## interstitial H near the interface of orthorhombic Hf0.5Zr0.5O2(100) on amorphous Al2O3, 6.5 Å into the orthorhombic Hf0.5Zr0.5O2 from interface 1, bonded to 1 O at charge +1, bonded to 1 Hf + 1 Zr at charge -1
DFT (r2SCAN) results
remark: one site in one model; shallow levels aren't counted; its depth differs with its charge
stable charge state (EF at VBM of orthorhombic Hf0.5Zr0.5O2): 1 e
q_stable at EF = E_CBM of orthorhombic Hf0.5Zr0.5O2: -1 e

## an O vacancy with added 2 H near the interface of orthorhombic Hf0.5Zr0.5O2(100) on amorphous SiO2, 1.8 Å into the orthorhombic Hf0.5Zr0.5O2 from interface 1
DFT (r2SCAN) results
remark: one site in one model; shallow levels aren't counted; the passivant doesn't stay bonded at the defect; the defect moves or rebonds away from this site
stable charge state (EF at VBM of orthorhombic Hf0.5Zr0.5O2): 4 e
q_stable at EF = E_CBM of orthorhombic Hf0.5Zr0.5O2: -2 e